crystal  space group  case  method  largest local magnetic moment (spin contribution) [Bohr magnetons]
In<sub>2</sub>CuO<sub>4</sub>  P4/ncc, tetragonal  keeping the Bi<sub>2</sub>CuO<sub>4</sub> lattice  hybrid DFT (HSE06)  0.714